{"formula": "Ti2Al", "sg": "Cmcm", "xc": "hybrid DFT (HSE06)", "formation energy [eV per atom]": -0.33}
{"formula": "VNi7", "sg": "Fm-3m", "case": "(001)-plane biaxial strain: +1%", "xc": "DFT-PBEsol", "density [g/cm³]": 9.011, "mean distance to the nearest neighbour [Å]": 2.460, "shortest distance from Ni to its first shell of neighbours [Å]": 2.460, "longest distance from Ni to its first shell of neighbours [Å]": 2.487, "strain normal to the (001) plane [%]": -1.265}
{"formula": "Ti3NP", "sg": "I4/mcm", "xc": "hybrid DFT (HSE06)", "density of states within about 0.2 eV of the Fermi level [states/eV per atom]": 0.230}
{"formula": "WAl8", "sg": "I4/mmm", "xc": "hybrid DFT (HSE06)", "calculated band gap [eV]": 0.00}